Calculations on Ni2Zr2Hf3(111) (space group Cmmm, #65) (no spin) with DFT (r2SCAN) yield a surface energy of 1.80 J/m².
Calculations on brownmillerite C2A with r2SCAN+rVV10 yield a volume of 11.2 Å³ per atom.
With r2SCANh, we obtain for V3ZnO7 (space group Pnma, #62) (remark: the magnetic order is undecided) a magnetic moment of 0.27 μB per atom.
With r2SCAN+rVV10, we obtain for Na8As2Se (space group C2/m, #12) a volume of 24.1 Å³ per atom.
Calculations on Sc5GeS4 (space group I4/m, #87) with DFT (r2SCAN) yield a tensile strain at the peak stress of 16 % and an ideal tensile strength along c of 14.2 GPa.
Calculations on Al2Cu2Te3S (space group C2, #5) with the RPA on the bulk modulus (on r2SCAN's orbitals) yield a bulk modulus by the RPA of 64.5 GPa.
With hybrid DFT (HSE06), we obtain for MgCr2S4 (space group Fd-3m) a largest atomic moment of 2.87 μB, a magnetisation of 0.53 T and a lead of parallel spins over the best other order of 10 meV per magnetic atom.
With the RPA on formation and cohesion (on r2SCAN's orbitals), we obtain for cubic Laves phase Pt2Ca a cohesive energy by the RPA of 5.16 eV per atom and a formation energy by the RPA of -0.92 eV per atom.
With DFT (r2SCAN), we obtain for c-elemental silicon a formation energy of 0.00 eV per atom.
Calculations on alpha-LiSiON with DFT (r2SCAN) yield a bulk modulus of 112 GPa.
With DFT (r2SCAN), we obtain for silver metaborate(110) (space group Cc, #9) a surface energy of 0.39 J/m².
With DFT (r2SCAN), we obtain for Pa3Ge(111) (space group Pm-3m, #221) a surface energy of 1.44 J/m².